First-principles data

compound, space group, case, method, result, observed
Li2LuSiN3, C2/m, -, DD-r²SCANH with spin-orbit coupling, calculated band gap 4.49 eV, -
Mn2GaO6, Pnma, -, DFT-r2SCAN, bulk modulus 117 GPa, -
(1 0 0) InVRu2 surface, "Fm-3m, No. 225", -, r²SCAN+rVV10, surface energy 2.73 J/m², -
Sr2Si3O8, P21/c, -, DFT-r2SCAN, hole self-trapping energy 1.26 eV; depth of the self-trapped hole's level 2.84 eV; depth of the level of a hole self-trapped on O 2.84 eV, -
SnIn2Ni2, "P3m1, No. 156", -, DFT-r2SCAN, density 8.72 g/cm³; energy above competing phases 43 meV/atom; cohesive energy 3.65 eV/atom; states at Fermi level 0.25 per eV per atom, -
Li4C3, "C2/m, No. 12", -, DFT-HSE06, calculated least direct gap 2.45 eV, -
Hg12Zn5RhO18, Cm, -, DFT-r2SCAN, density 9.41 g/cm³; energy above competing phases 156 meV/atom; cohesive energy 2.55 eV/atom; states at Fermi level 0.09 per eV per atom, -
PtGe2 (platinum digermanide), "Pnnm, No. 58", -, DFT-r2SCAN, mean energy of a set of vacancies 1.68 eV, -
Sn16PbCd7Mg8P32, "P-4, No. 81", -, HSEsol, net magnetic moment 0.00 μB per atom, -
Al2CS, Pm, -, DFT-r2SCAN, formation energy -0.69 eV per atom, -
TaGaBa2O6, "Fm-3m, No. 225", -, DFT-HSE06, calculated least direct gap 5.52 eV, -
BaY2S4, Pnma, -, r²SCAN+rVV10, net magnetic moment 0.00 μB per atom, -
Ti5Ca3O12, "R-3c, No. 167", -, r²SCAN+U, calculated least direct gap 1.48 eV, -
(2 2 1) VZr2Si2 surface, "P4/mbm, No. 127", -, DFT-r2SCAN, work function 3.95 eV, -
BiBa3KTe2, "Cc, No. 9", -, DFT-r2SCAN, volume 41.8 Å³ per atom, -
In4B9N13, "P-6m2, No. 187", -, DFT-HSE06, calculated band gap 0.91 eV, -
(H3O)Ti2O3(HF)F3·2H2O, "P-1, No. 2", -, r²SCAN+rVV10, density 2.47 g/cm³; energy above competing phases 55 meV/atom; cohesive energy 4.47 eV/atom, -
In2SrBa2O6, "I4/mmm, No. 139", -, DFT-HSE06, calculated band gap 2.25 eV, -
NiYSi2, "Cmcm, No. 63", -, DFT-r2SCAN, volume 16.1 Å³ per atom, -
PbTlPt, "P4/nmm, No. 129", -, r²SCAN+rVV10, density 13.66 g/cm³; energy above competing phases 23 meV/atom; cohesive energy 4.03 eV/atom; states at Fermi level 0.38 per eV per atom, -
GaInAs2, "I-42d, No. 122", neutral Ga-site vacancy (V_Ga), r²SCAN+rVV10, change of the net moment by a vacancy 0.00 μB, -
HfO2, P-3m1, -, r²SCAN+rVV10, formation energy -3.54 eV per atom, "HfO2 (monoclinic, P21/c): formation enthalpy -1113 kJ/mol (298 K)"
Ir4LaCsGe2Si2, "P4/mmm, No. 123", -, DFT-r2SCAN, bulk modulus 71 GPa, -
(1 1 0) Pu2C3-type diyttrium tricarbide surface, -, -, the study of adsorption in HSE06+D4 (starting from r²SCAN's structures), adsorption energy of O by HSE06+D4 -2.98 eV, -
Ac4TeSeS4, Pmma, -, r²SCAN+rVV10, net magnetic moment 0.00 μB per atom, -
CuGeSiO5, "P2_1/c, No. 14", -, r²SCAN+U+rVV10, formation energy -2.02 eV per atom, -
Sr14K2Ge3Te9, "R3, No. 146", -, r²SCAN+rVV10, formation energy -1.47 eV per atom, -
In2RbCsSb2Te2, "P-1, No. 2", -, r²SCAN+rVV10, density 4.90 g/cm³; cohesive energy 2.85 eV/atom, -
ZrVBi, I4/mmm, (001) surface, r²SCAN+rVV10, work function 3.60 eV, -
PtIrGe2, "P2_1/m, No. 11", -, DFT-r2SCAN, density 13.86 g/cm³; energy above competing phases -22 meV/atom; cohesive energy 5.60 eV/atom; states at Fermi level 0.14 per eV per atom, -
SnCdCa2Te4, "P4/mmm, No. 123", -, DFT-HSE06, calculated band gap 0.00 eV, -
Cu8SiS6, "Pmn2_1, No. 31", -, a search for surface states (r²SCAN), calculated semilocal surface band gap 0.95 eV, -